OFR2 gives orthorhombic HfNb2TaC4 (No. 25) an E_f of -0.8 eV/atom.

DFT-LDA predicts that orthorhombic PbGe2Si2 (No. 44) has a mean atomic volume of 23 Å3/atom.

HSE06 hybrid DFT gives monoclinic ordered Hg0.5Zn0.5PbTe2 (No. 12) (fixed HgSn2ZnTe4 cell) a computed energy band gap of 0.0 eV.

r2SCAN meta-GGA gives tetragonal Pb3Zn2Te5 (No. 119) (fixed Hg3Zn2Te5 cell) (remark: without LO-TO splitting) a maximum zone-center phonon frequency (no LO-TO splitting) of 221 1/cm.

vdW-DF3-opt2 gives monoclinic Rb2ZrClI3Br2 (No. 8) (uniaxially strained by +3% along [001]) a mean atomic volume of 37 Å3/atom.

PET-OMat-S (machine-learned potential) predicts that CaLa2Se3 (P-3m1) has a Hill-averaged shear modulus G_H of 28.71 GPa, a modulus of elasticity (Hill average) of 73.84 GPa, an elastic modulus C11 of 91.13 GPa, an elastic modulus C12 of 32.91 GPa, an elastic modulus C13 of 46.52 GPa and an elastic modulus C33 of 84.28 GPa.

DFT (PBEsol) predicts that orthorhombic VPd (No. 51) (uniaxially strained by -0.75% along [100]) has a maximum first-shell bond length around palladium of 2.762 Å and an average Poisson strain of 0.230 %.

M06-SX predicts that La2Hf2O7 (C2/m) has a computed energy band gap of 5.7 eV. Experiment gives La2Hf2O7 (Fd-3m) a band gap of 5.6 eV (film, photoconductivity).

DFT (PBEsol) gives cubic YGa3 (No. 221) a DOS within ~0.2 eV of E_F of 0.403 states/eV per atom, a mean Fermi velocity ⟨v_F⟩ of 7.623 10⁵ m/s, a Drude ħω_p (rms average over x, y and z) of 7.102 eV and a directionally averaged resistivity–mean free path product of 9.170 10⁻¹⁶ Ω m².

r2SCAN-L predicts that tetragonal CaCuGa2Ge (No. 107) has an E_f of -0.4 eV/atom.

EAM (force field) predicts that cubic PtCu (No. 221) has a mean atomic volume of 12 Å3/atom.

HSE06 hybrid DFT gives Mn2InSn (P4/mmm) (remark: not the ground state; doubtful) a mean atomic volume of 21 Å3/atom.